Crystal; Symmetry; System; Functional; Result; experimental value
Mo2Sc5; I4/mmm, no. 139; -; r²SCAN; "D_calc 4.51 g/cm3; formation energy ΔEcp relative to the most competing phases 50 meV per atom; cohesive energy 4.43 eV/atom; N(EF) 0.69 per eV per atom"; -
ZrLaSbO6; P312, no. 149; -; HSE; "calculated Eg^dir 5.08 eV; bandgap calculated with spin–orbit coupling (SOC) 5.07 eV"; -
Tl2Sr4N; I41/amd, no. 141; -; r²SCAN; "D_calc 6.12 g/cm3; formation energy ΔEcp relative to the most competing phases -12 meV per atom; cohesive energy 2.91 eV/atom; N(EF) 0.45 per eV per atom"; -
BaAlGe; P-6m2; -; r²SCAN; magnetic moment per atom 0.00 μB/atom; -
NpCdO4; Cmmm, no. 65; -; PBEsol, on the structure from r2SCAN, of the electrons alone, at long wavelengths; "refractive index calculated with the PBEsol functional 2.443; PBEsol birefringence 0.595"; -
Mg(ClO4)2; P21/c; -; G0W0 from r2SCAN, before the exciton; one-shot GW bandgap before subtracting the exciton binding energy 10.10 eV; -
B27 FeB; -; -; r²SCAN; "shear modulus 165 GPa; elastic modulus 402 GPa"; Young's modulus 343.23 GPa (293 K)
MoNbB; Cmcm, no. 63; -; r²SCAN; "ρ(300 K) for 8 nm × 8 nm wire (r2SCAN, SOC-corrected where applicable) 31.1 μΩ cm; Drude relaxation time at room temperature (r2SCAN, with any spin-orbit correction) 14.9 fs; ρph(77 K) from Ziman's formula (r2SCAN, with any SOC correction) 1.33 μΩ cm; Drude plasma frequency calculated with r2SCAN 4.56 eV; r2SCAN phonon-limited temperature coefficient of resistivity α at room temperature with any correction for spin-orbit coupling 0.420 % per K; ρ_max/ρ_min over directions (r2SCAN, SOC-corrected where applicable) 1.23"; -
Ca3MoO6; R-3; -; r²SCAN; "highest zone-centre vibrational wavenumber excluding the longitudinal-optical (LO) shift 778 cm⁻¹; differential Raman cross-section per unit volume of the most intense peak between 120 and 400 cm⁻¹ 53.6 10⁻⁹ per cm and steradian; integrated intensity of the strongest Raman peak between 120 and 400 cm⁻¹ relative to the whole spectrum 7 %; combined scattering efficiency of all Raman peaks from 120 to 400 cm⁻¹ (longitudinal optical phonons omitted) 182.4 10⁻⁹ per cm and steradian"; -
Sc3InS6; C2/c; temperature: 900, bands: hse06, doping: 19; Boltzmann transport with scattering in proportion to the density of states (r2SCAN's bands fitted to HSE06's, with spin-orbit coupling); "Seebeck coefficient at 900 K and an electron concentration of 10¹⁹ cm⁻³ (scattering rate proportional to the DOS) -454 uV/K; Seebeck coefficient at 900 K and a hole concentration of 10¹⁹ cm⁻³ (scattering rate proportional to the DOS) 441 uV/K"; -
Hg2CuBSe4; I-4, no. 82; -; r2SCAN+rVV10; "D_calc 7.44 g/cm3; formation energy ΔEcp relative to the most competing phases 38 meV per atom; cohesive energy 3.04 eV/atom"; -
Ga2Rh2Ba; I4/mmm, no. 139; -; r²SCAN; volume per atom 20.3 Å³/atom; -